First-principles data

* ScInO3 (C2/m): SevenNet-0+D3(BJ) (machine-learned potential) Voigt–Reuss–Hill shear modulus 35.18 GPa, aggregate Young's modulus Y (VRH) 97.23 GPa, ν (Hill average) 0.382, longitudinal wave velocity of the polycrystalline aggregate 5.837 km s⁻¹, transverse sound velocity v_t of the polycrystalline aggregate 2.554 km s⁻¹, Debye temperature Θ_D from the average sound velocity 367.1 K